DFT results

1. MgCd2SnSe4 [Imm2]: mBEEF average DOS within approximately ±0.2 eV of the Fermi level 0.065 states/eV per atom
2. MnPtPdSi [F-43m], 4 GPa: DFT (LDA) average DOS within approximately ±0.2 eV of the Fermi level 0.566 states/eV per atom, mean Fermi velocity ⟨vF⟩ 4.886 10⁵ m/s, spin polarization near EF -25.69 %, maximum local spin moment 3.481 Bohr magnetons